DFT results

According to DFT-r2SCAN, Sr2Sc2Se5 (space group P-1) has a density of 4.59 g/cm³ and a cohesive energy of 4.80 eV/atom.

At the DFT-r2SCAN level, rhombohedral Y2Mn3S3Cl6 (space group R-3c) shows a density of 2.72 g/cm³ and a cohesive energy of 4.31 eV/atom.

According to DFT-r2SCAN, orthorhombic Sr5CoP4 (space group Pnma) has a density of 3.87 g/cm³, an energy above competing phases of 12 meV/atom and a cohesive energy of 3.87 eV/atom.

At the DFT-r2SCAN level, cubic Cs2AgI (space group Fm-3m) shows a density of 4.41 g/cm³, an energy above competing phases of 75 meV/atom and a cohesive energy of 2.19 eV/atom.